Computed values

- Cd2SeTe [P4/nmm, No. 129], under uniaxial strain of +3% in the [100] direction: DFT-LDA density of states N(E) averaged over approximately E_F ± 0.2 eV 0.420 states/eV per atom
- Lu3SiN [Cmcm, No. 63]: DFT (PBEsol) density of states N(E) averaged over approximately E_F ± 0.2 eV 0.768 states/eV per atom
- intermetallic Ba2SnIn [Cm, No. 8], under uniaxial strain of -1.5% in the [100] direction: DFT (r2SCAN) density of states N(E) averaged over approximately E_F ± 0.2 eV 0.666 states/eV per atom, ⟨v_F⟩ 3.619 10⁵ m/s, strain-induced change in total energy 1.275 meV atom⁻¹, stress along the uniaxial loading direction (positive for tension) -0.527 GPa
- intermetallic NiAg6 [I4/mmm, No. 139]: DFT (r2SCAN) (remark: doubtful: the average over energy may be far from the value at the Fermi level itself, and can even change the other way) density of states N(E) averaged over approximately E_F ± 0.2 eV 0.399 states/eV per atom